InGaZnO₄ (amorphous, low density, 4.75 g/cm³), O atom (bonded to 4 In; 3.87 Å from the defect) at interstitial H (charge +1; as a hydroxyl; nearest metals In at 2.6 Å, In at 2.6 Å, In at 3.0 Å, Ga at 3.0 Å and Zn at 3.3 Å)
functional: LAK on r2SCAN geometries
remark: such values missed their lab check; a learned potential made the glass
¹⁷O quadrupole coupling constant (C_Q): 1.85 MHz